VASP (PBE) gives the TaC–HfO2–SiO2 heterostructure with 2.5 nm of HfO2, 0.5 nm of SiO2, an oxygen plane hosting 3 N and a contact plane hosting 4 Re a gate threshold voltage of -0.132 V, a log10 of the gate leakage current density of -3.82 A/cm² and a Φm,eff of 4.07 eV. DFT (r2SCAN) predicts that PtIn in Pnma has a volume of 18.6 Å^3/atom.